Calculated properties

| compound | case | functional | carbon-13 contact hyperfine coupling [MHz] | b(¹³C) (where A∥ = a + 2b) [MHz] | ∫(ρ↑ − ρ↓) dV over the atom's Voronoi cell [electrons] |
|---|---|---|---|---|---|
| 4H-silicon carbide | pair made of a vacancy on the Si sublattice and P substituting for Si (V_Si–P_Si), 4H polytype, charge -2, spin 1/2, on the hexagonal site of Si and the quasi-cubic site of Si, about C1 symmetry, nucleus: C with 4 Si at 1.88 to 1.90 Å, 2.92 Å from the atom with the most spin | PBEsol on HSE06 geometries | 11.8 | 5.90 | 0.052 |